First-principles data

interstitial H near the interface of pseudomorphic Ge on Si(001), 5.8 Å from interface 1 into the Ge, q = +1: bonded to 2 Ge, q = -1: bonded to 1 Ge by HISS (remark: one site in one model; a metastable level in HSE06; a charge may be bound only by the small cell; the same calculation in HSE06 missed its lab check) → trap energy E_T − E_V for the +1/0 transition, referenced to the Ge valence band 0.45 eV
interstitial H in the SiO2/Ge(001) interface region, on the a-SiO2 side, 5.6 Å from interface 2, bonds: 1 O at charge +1, 1 Si at charge -1 by HISS (remark: one site in one model; one charge is only metastable; its depth differs with its charge; the same calculation in HSE06 missed its lab check) → trap energy E_T − E_V for the +1/0 transition, referenced to the Ge valence band 2.19 eV, trap energy E_T − E_V for the +1/-1 transition, referenced to the Ge valence band 1.24 eV
Ge vacancy defect near the (001) Ge/GeO2 interface, 3.5 Å into the Ge from interface 1, Ge coordination 4 by r²SCAN (remark: one site in one model; a nearby site is lower; a lower state of another sort isn't counted; not converged with the cell's size; the same calculation in HSE06 missed its lab check) → trap energy E_T − E_V for the -1/-2 transition, referenced to the Ge valence band 0.06 eV